1. SnTiSc2O6 (P-1): r2SCAN+rVV10 volume 12.3 Å³/atom
2. WVScO7 (P2_1/c): r2SCAN+rVV10 volume 12.6 Å³/atom
3. W9Hg2O27 (P-62m): HSE volume 14.3 Å³/atom
4. HfGe4Bi5 (Pca2_1): r2SCAN+rVV10 volume 28.1 Å³/atom